At the r²SCAN+rVV10 level, ordered MgSn0.25Ge2.75Se6 [No. 149] shows a shear modulus of 19 GPa and a Young's modulus of 49 GPa.
At the r²SCAN level, NaMgZnBeScSe5 [No. 6] shows a magnetic moment of 0.00 μB/atom.
According to HSE, SrB5C2N2H3 [No. 8] has a calculated least direct gap of 3.24 eV, a calculated band gap with spin-orbit coupling of 3.06 eV, a density of 2.65 g/cm³ and an energy above competing phases of 44 meV/atom.
According to TASK, grossite (CA2) has a calculated band gap of 6.67 eV.
According to HSE06+D3, ordered MgSe0.2S0.8 [No. 160] has a formation energy of -1.64 eV/atom.
At the r²SCAN+rVV10 level, KLiSiB3 [R-3m] shows a magnetic moment of 0.00 μB/atom.
According to GGA-PBEsol, SrNd2O4 [Cmcm] has a density of 6.42 g/cm³ and an energy above competing phases of 60 meV/atom.
At the HSE level, Bi4Al5Ir3O18 [P2] shows a calculated band gap of 1.94 eV.
At the r²SCAN level, TlNb3O8 [No. 59] shows a magnetic moment of 0.00 μB/atom.
At the r²SCAN+rVV10 level, PbHf3Si4O16 [P-4m2] shows a volume of 10.9 Å³/atom.
According to HSE, a neutral vacancy on the O sublattice (V_O) in Sr2AlNbO6 (strontium aluminum niobate) [No. 225] (μ_O at the O-rich limit) has a formation energy of 6.60 eV.
According to r²SCAN, the (001) surface of K2Ca2(SO4)3 [No. 19] has a surface energy of 0.52 J/m2.